Task: estimate the HSE06-D3(BJ)//r2SCAN+rVV10 result for the reaction GaCl3 → GaCl2* + Cl* at a full inhibitor layer of (dimethylamino)trimethylsilane (bound by SiMe3(NMe2) + H* → SiC3H9* + C2H7N; 2.5 per nm²), less one molecule per cell, on amorphous HfO2 surface bearing 6.7 OH groups per nm² (in-plane cell area 1.19 nm²) (remark: not checked against measurements; from a constrained structure, not a true saddle; one patch of a glass that a learned potential made).
Answer: E_TS relative to the separated reactants -2.03 eV and ΔE_TS, inhibited minus uninhibited surface, each at its best site -0.21 eV